Calculated properties

With B1WC, we obtain for CuF4Sr (I4/mcm) a computed energy of the lowest unoccupied state relative to the highest occupied state of 4.116 eV and a maximum local spin moment of 0.766 Bohr magnetons.
With LDA, we obtain for Cd2CsNaSb2(11-20) (P-3m1) (12.1 Å film) an IP of 3.79 eV.
Calculations on Ti5V7(10-10) (P-3m1) (4.3 Å film) with HSE (remark: doubtful: it includes the strain energy of another functional's geometry) yield a surface energy γ of 2.09 J/m2.
With HSE, we obtain for Ag substituting for V in rutile VO2 (P42/mnm) (1 in 8) a DOS within ~0.4 eV of EF of 0.083 states/eV per atom, a spin polarisation near the Fermi level of 99.97 %, a total spin magnetic moment of the cell of 4 Bohr magnetons and a maximum local spin moment of 0.954 Bohr magnetons.
With LDA, we obtain for Ga substituting for Sc in AlB2-type ScB2 (P6/mmm) (5.56% Ga) a DOS within ~0.4 eV of EF of 0.288 states/eV per atom.
With r²SCAN, we obtain for Ge3SiTiW(100) (C2) (10.5 Å film) a mean nearest-neighbor separation of 2.537 Å, a height difference between the highest and lowest nuclei in the film of 9.404 Å and a minimum nearest-neighbour distance of 2.503 Å.
Calculations on a titanium-on-tungsten substitution in BaO12W4 (Im-3m) (1 in 8) with GGA-PBEsol yield a DOS within ~0.4 eV of EF of 0.118 states/eV per atom.
Calculations on neutral tungsten on the tantalum site (site 2 of 3) in Mo3P8Ta3W2 (Pm) (32-atom cell) with WC yield a DOS within ~0.4 eV of EF of 0.413 states/eV per atom.
Calculations on a nitrogen-on-oxygen substitution (site 3 of 5) in alpha-nickel(II) molybdate (3.12% N) with GGA-PBEsol yield a total spin magnetic moment of the cell of 15 Bohr magnetons and a maximum local spin moment of 1.514 Bohr magnetons.
Calculations on Cu4RuY5 (P4/mmm) with PET-OMAD-S (machine-learned potential) (remark: without LO-TO splitting) yield a maximum zone-center phonon frequency (no LO-TO splitting) of 195 cm^-1.
With HSE, we obtain for Ba4Br5Sb(110) (C2/m) (4.7 Å film) a surface energy γ of 0.26 J/m2.
Calculations on a neutral Pt interstitial in La2Ir3PtSn4 (P-4m2) (30-atom cell, from the pure elements) with r²SCAN yield a formation enthalpy of 0.47 eV.
With LDA, we obtain for Ga2Ge4Ir4Sr(001) (I-42m) (13.4 Å film) a computed energy band gap of 0.00 eV.
Calculations on Co4Fe4NiRu (Pm) with TM yield a DOS within ~0.4 eV of EF of 0.775 states/eV per atom, a spin polarisation near the Fermi level of -23.02 % and a maximum local spin moment of 2.800 Bohr magnetons.
Calculations on Rh2Sc3 (P-3m1) with GGA-PBEsol yield a C33 of 142.2 GPa, a C44 of 48.66 GPa, a Voigt-Reuss-Hill Poisson ratio ν_VRH of 0.361, a speed of sound (longitudinal, polycrystalline) of 5.132 km/s, a transverse elastic wave velocity in the polycrystal of 2.392 km/s and a Debye temperature derived from elastic moduli of 300.4 K.
Calculations on AuCoSn6 (R-3) with r²SCAN yield a DOS within ~0.4 eV of EF of 0.491 states/eV per atom.
With HSE, we obtain for neutral aluminum on the magnesium site in AlInMg (I4mm) (27-atom cell, from the pure elements) (remark: doubtful: it includes the strain energy of another functional's geometry) a formation enthalpy of 0.36 eV.
With SOGGA, we obtain for the (100) surface of In2AlN2As (Imm2) (7.3 Å film) an IP of 5.14 eV.
With vdW-DF-C09, we obtain for a free-standing 2D crystal of Hf2PtSe10Sn2 a CBM depth below vacuum of 5.07 eV.
With HSE, we obtain for InMg3Zn2(110) (P4/mmm) (9.2 Å film) a computed energy band gap of 0.00 eV.
Calculations on Ga5NP4(100) (Imm2) (3.7 Å film) with r²SCAN yield a mean nearest-neighbor separation of 2.113 Å, a height difference between the highest and lowest nuclei in the film of 3.056 Å and a minimum nearest-neighbour distance of 1.848 Å.
With HSE, we obtain for a cadmium-on-aluminum substitution in chalcopyrite silver aluminum diselenide (1 in 10) a computed largest energy gap near the Fermi level of 2.079 eV and a computed energy of the lowest unoccupied state relative to the highest occupied state of 0.000 eV. As measured, undoped AgAlSe2 (chalcopyrite, I-42d) has a band gap of 2.55 eV.
Calculations on an arsenic-on-oxygen substitution in ferrous molybdate (FeMoO4) (F-43m) (1 in 16) with GGA-PBEsol yield a DOS within ~0.4 eV of EF of 0.404 states/eV per atom, a spin polarisation near the Fermi level of -82.05 %, a total spin magnetic moment of the cell of 17 Bohr magnetons and a maximum local spin moment of 3.316 Bohr magnetons.
With SG4, we obtain for the (100) surface of LaRuGe3 (I4mm) (8.8 Å film) a work function φ of 3.94 eV.
With r²SCAN, we obtain for HfMn8Al3 (P3m1) (remark: doubtful) a DOS within ~0.4 eV of EF of 0.794 states/eV per atom, a spin polarisation near the Fermi level of -36.86 % and a maximum local spin moment of 3.272 Bohr magnetons.
Calculations on Al3Fe4Ni (Cmmm) with HISS yield a computed energy band gap of 0.00 eV.
Calculations on a neutral nickel-site vacancy in nickel cyanamide (NiCN2) (Cmcm) (32-atom cell, from the pure elements) with HSE (remark: doubtful: it includes the strain energy of another functional's geometry) yield a formation enthalpy of 4.44 eV.
With HSE12s, we obtain for Au2NaRb3Sb2 (Pm) a computed energy band gap of 1.21 eV.
With PET-OMat-S (machine-learned potential), we obtain for an iron-on-nickel substitution in CuAl2-type NiTa2 (1 in 8) a ΔE_sub of 0.27 eV.
Calculations on a neutral scandium-site vacancy in AgScSe2 (P-42_1m) (32-atom cell) with GGA-PBEsol yield a computed largest energy gap near the Fermi level of 0.799 eV and a computed energy of the lowest unoccupied state relative to the highest occupied state of 0.000 eV.
With MACE-MPA-0 (machine-learned potential), we obtain for the (11-20) surface of NiCuAl2 (R3m) (6.8 Å film) a surface energy γ of 1.25 J/m2.
Calculations on Pd3PtSi8 (C2/m) with HISS yield a computed energy band gap of 0.00 eV.